Simulation summary

We ran GGA-PBEsol on a Se-on-B substitution (Se$_\text{B}$) in CrB-type niobium monoboride (1 of 14 replaced) and found that its density of states within about 0.4 eV of the Fermi level is 0.317 states/eV per atom. We ran HSE06@PBE on indium(I) chloride (InCl) in Cmcm, #63 and found that its computed band gap is 1.71 eV. In experiments on bulk SiO2 (quartz, P3121), the band gap is 9.0 eV (approximate). We ran r²SCAN on the (0001) surface of low quartz (silica) (16.3 Å slab) and found that its computed band gap is 4.55 eV. We ran DFT-LDA on an As-on-Ge substitution (As$_\text{Ge}$) (next to 1 Ge and 3 Sn) in Ge$_2$SiSn in P3m1, #156 (12.5% As doping, +2% biaxial strain in the (0001) plane) and found that its density of states within about 0.4 eV of the Fermi level is 0.222 states/eV per atom.